clean Ru(0001) compared with amorphous HfO2 with an OH density of 6.7 nm⁻², initial uptake of (1-ethyl-1,4-cyclohexadiene)(ethylbenzene)ruthenium with no inhibitor, 10 Pa precursor partial pressure; transition-state theory on optB88-vdW//r2SCAN+rVV10 (no better than guessing on published processes) (remark: r2SCAN+rVV10 missed its lab check on sticking probabilities; first steps on ideal surfaces, not a film's selectivity; one patch of a glass that a learned potential made; the limits are for a further step that takes 1 s or no time; this approach missed its lab check on selectivity; uptake on HfO2 may be too low; uptake on Ru(0001) may be too high); lower limit of log10 of the uptake rate on Ru(0001) over that on HfO2 (150 °C): 0.0; lower limit of log10 of the uptake rate on Ru(0001) over that on HfO2 (250 °C): 6.0; lower limit of log10 of the uptake rate on Ru(0001) over that on HfO2 (350 °C): 6.1; upper limit of log10 of the uptake rate on Ru(0001) over that on HfO2 (150 °C): 9.1; upper limit of log10 of the uptake rate on Ru(0001) over that on HfO2 (250 °C): 11.2; upper limit of log10 of the uptake rate on Ru(0001) over that on HfO2 (350 °C): 12.7